* V2TaNbO8 (C222): vdW-DF-cx (remark: doubtful: it includes the strain energy of another functional's geometry) ΔHf -2.81 eV atom⁻¹
* Al4BiLa3O12 (#229): LDA (remark: doubtful: it includes the strain energy of another functional's geometry) ΔHf -3.30 eV atom⁻¹
* ZrTiSn2 (Pmn21): GGA-PBE (remark: doubtful: it includes the strain energy of another functional's geometry) ΔHf -0.29 eV atom⁻¹
* Ge2SeTe (#11): LDA ΔHf -0.15 eV atom⁻¹